DFT results

Crystal & Symmetry & System & Method & Remark & Electron effective mass [m_0] & experiment \\
\hline
Ca3In2O6 & I4/mmm, tetragonal & - & LDA & - & 0.30 & - \\
Cs2TaOBr5 & I4mm & on the lattice of Cs2TaOCl5 & TASK & doubtful & 1.30 & - \\
α-SrSiO3 & - & - & r2SCAN & - & 0.47 & - \\
fcc Kr & Fm-3m & - & r2SCAN+D3(BJ) & - & 0.47 & electron mass = 0.5 m_e (solid, from Wannier series of methyl iodide impurity, impurity absorption spectra) \\
Mg2Ta2O7 & C2/m, monoclinic & - & HSE06 & - & 1.71 & - \\
Ba2ZnHgO4 & P2/m & - & LDA & - & 0.61 & - \\
Ga2S3 & I4_1md, tetragonal & uniaxial strain ∥ [001]: -2% & PBEsol & - & 0.28 & - \\
Sr3Ga3Ge2TaO14 & P321, trigonal & - & PBEsol & - & 0.42 & - \\
Al2B4N3As3 & Amm2 & - & rVV10 & - & 0.44 & - \\
C2H6Hg2O6S2 & C2/c, monoclinic & - & r2SCAN+D3(BJ) & - & 0.65 & - \\
SO3 & P-42_1c, tetragonal & under an applied pressure of 3 GPa & r2SCAN+D3(BJ) & - & 0.73 & - \\
2H-ScCuO2 & P6_3/mmc, hexagonal & - & PBEsol & - & 1.01 & - \\
Mg4HfTiO8 & P-1, triclinic & - & PBEsol & doubtful & 2.76 & - \\
Sc2In3YN6 & P3m1, trigonal & - & HSE06 & - & 0.52 & - \\
YBiO4 & I41/amd & -1.6% biaxial strain in the (001) plane & PBEsol & - & 0.23 & - \\
Lu2Si2Se7 & C2/m & - & vdW-DF-C09 & - & 0.30 & - \\